Computed values

r2SCAN+rVV10 run on Ba2TiPbO6 (Amm2), -4.5% axial strain along [100] at fixed cross-section finished: direction-averaged hole mass mh (harmonic mean) = 0.581 m_0, strain energy = 26.58 meV/atom, stress along the uniaxial loading direction (positive for tension) = -13.83 GPa
GGA-PBE run on CsLuC2O6 (C2/c), +2% axial strain along [100] at fixed cross-section (remark: doubtful) finished: direction-averaged hole mass mh (harmonic mean) = 3.040 m_0